Simulation summary

We ran LAK on r²SCAN geometries on Si-doped GaAs (F-43m, 8.1×10²⁰ cm⁻³, 3.7% of As sites substituted) (periodically repeated neutral dopants, lattice constants fixed at the undoped r2SCAN values, no SOC) (remark: not checked against measurements) and found that its valence band maximum relative to the Fermi level in the undoped crystal with the same hole density and a uniform neutralising background is 0.246 eV.

When Tl-doped Ge (Fd-3m, 3.4×10²⁰ cm⁻³, 0.781 at.% substitutional Tl) (neutral dopants in a periodic supercell, undoped r2SCAN lattice parameters, without SOC, CBM taken at L) is calculated with DFT-r2SCAN (remark: not checked against measurements), the EV − EF is 0.206 eV and the εc − εF is 0.576 eV.

When InAs:Zn (F-43m, [Zn] = 1.1×10²¹ cm⁻³, 6.25% of the In sublattice) (periodic doping, neutral charge state, lattice vectors held at pristine r2SCAN+rVV10 values, SOC off) is calculated with DFT-r2SCAN (remark: not checked against measurements), the Fermi level depth below the valence band maximum (undoped host, rigid-band approximation, same hole concentration) is 0.282 eV and the DOS at the Fermi level in the rigid-band approximation (undoped host, same hole density) is 6.3e+21 per eV per cm³.

When Si3Ge in the P-4m2 structure with 12.5% B occupancy of the Ge sublattice (1.5×10²¹ cm⁻³) (periodically doped ordered alloy, neutral impurities, r2SCAN cell parameters from before doping, excluding SOC) is calculated with TASK on r²SCAN geometries (remark: not checked against measurements), the Fermi level depth below the valence band maximum (undoped host, rigid-band approximation, same hole concentration) is 0.479 eV and the DOS at the Fermi level in the rigid-band approximation (undoped host, same hole density) is 5.3e+21 per eV per cm³.

We ran DFT-r2SCAN on InP (F-43m) with Si on 6.25% of the P sites (1.2×10²¹ cm⁻³) (periodic array of neutral dopants, at the undoped r2SCAN+rVV10 lattice, no spin-orbit coupling) (remark: not checked against measurements) and found that its Fermi level depth below the valence band maximum (undoped host, rigid-band approximation, same hole concentration) is 0.273 eV and its DOS at the Fermi level in the rigid-band approximation (undoped host, same hole density) is 7.1e+21 per eV per cm³.

When Ga-doped Si (Fd-3m, 7.7×10²⁰ cm⁻³, 1.56 at.% substitutional Ga) (periodically repeated neutral dopants, lattice constants fixed at the undoped r2SCAN values, no SOC) is calculated with DFT-r2SCAN (remark: not checked against measurements), the valence band maximum relative to the Fermi level in the undoped crystal with the same hole density and a uniform neutralising background is 0.257 eV.

When Ga-doped SiGe (F-43m, 2.2×10²⁰ cm⁻³, 0.926% of Si sites substituted) (periodically doped ordered alloy, neutral impurities, r2SCAN cell parameters from before doping, excluding SOC) is calculated with LAK on r²SCAN geometries (remark: not checked against measurements), the valence band maximum relative to the Fermi level in the undoped crystal with the same hole density and a uniform neutralising background is 0.134 eV.

We ran TASK on r²SCAN geometries on Si3Ge:Al (P-4m2, [Al] = 2.5×10²⁰ cm⁻³, 0.694% of Si sites) (ordered alloy, periodic array of neutral dopants, site beside 2 Si and 2 Ge, at the undoped r2SCAN lattice, site symmetry mm2, no spin-orbit coupling) (remark: not checked against measurements; another form is close in energy, and other methods may prefer it) and found that its EV − EF is 0.170 eV and its εc − εF is 0.887 eV.